{"compound": "titanium adatom on silver (110)", "method": "transition-state theory on PBEsol with r2SCAN+rVV10's prefactor", "remark": "the same calculation in r2SCAN+rVV10 missed its lab check on barriers; the adatom is metastable, as it's lower once it enters or rearranges the surface", "rate per path of hopping in the second easiest direction (25 °C) [s⁻¹]": 1.8e-14, "rate per path of hopping in the second easiest direction (100 °C) [s⁻¹]": 3.7e-09, "rate per path of hopping in the second easiest direction (250 °C) [s⁻¹]": 0.0042, "rate per path of hopping in the second easiest direction (400 °C) [s⁻¹]": 9.4}
{"compound": "isolated Au adatom on Cu(110) under 1.5% biaxial compressive strain", "method": "transition-state theory on RPBE with r2SCAN+rVV10's prefactor", "remark": "not checked against measurements", "rate per path of hopping in the second easiest direction (25 °C) [s⁻¹]": 1.1, "rate per path of hopping in the second easiest direction (100 °C) [s⁻¹]": 330, "rate per path of hopping in the second easiest direction (250 °C) [s⁻¹]": 220000, "rate per path of hopping in the second easiest direction (400 °C) [s⁻¹]": 7.9e+06}
{"compound": "Na adatom on bare RuAl(110)", "method": "transition-state theory on rev-vdW-DF2", "remark": "the same calculation in r2SCAN+rVV10 missed its lab check on barriers; only a scale, as the barrier is under 3 kT", "rate per path of hopping in the second easiest direction (400 °C) [s⁻¹]": 1.1e+11}